PbSc2S4 in Pnma was studied in DFT (r2SCAN) (remark: without LO-TO splitting), where its highest-frequency Γ mode without LO–TO splitting equals 367 cm^-1. Within DFT (r2SCAN), copper magnesium gallium sulfide (CuMg2GaS4) in I-42m is found to have a copper phonon band centre of 103 cm^-1, a magnesium phonon band centre of 267 cm^-1, a gallium phonon band centre of 180 cm^-1 and a sulfur phonon band centre of 260 cm^-1. P-type transport in silver cadmium gallium selenide (AgCd2GaSe4) in I-42m was studied in r2SCAN with spin–orbit coupling (remark: The undoped crystal's own electrons and holes change the coefficient by 10 μV/K or more up to 10¹⁸ per cm³ at 900 K, and the second set's often at heavier doping and lower temperature too. Those values hang on the gap, and on giving electrons and holes the same relaxation time. r2SCAN usually makes a gap too narrow. HSE06 gives these bands a gap of 1.39 eV), where its maximum power factor per unit relaxation time (PF/τ) for Seebeck magnitudes ≥ 100 μV/K at 300 K equals 8.1 ×10¹⁰ W/(m K² s). Within r2SCAN+rVV10, KNdSiS4 in P21 (at 300 K) is found to have a lattice thermal conductivity of 1.0 W/m·K, an isotopically pure lattice thermal conductivity of 1.0 W/m·K, a lattice thermal conductivity of a polycrystal with 100 nm grains of 0.81 W/m·K, a lattice contribution to the thermal diffusivity of 0.69 mm²/s, a C_V of 1.47 MJ/(m³ K) and a heat-capacity-weighted mean anharmonic linewidth relative to frequency (%) of 2.9.